B2GP-PLYP-D3(BJ)//ωB97X-D3(BJ) run on gas-phase ion-pair formation e⁻ + GaCl2(OtBu) → GaCl2⁻ + OtBu⁺ (rearranged) + e⁻ (remark: not checked against measurements) finished: thermochemical threshold energy at 0 K = 6.66 eV
B2GP-PLYP-D3(BJ)//ωB97X-D3(BJ) run on dissociative electron capture by gaseous MoF3 to give MoF2 + F⁻ (remark: not checked against measurements) finished: thermochemical threshold energy at 0 K = 2.07 eV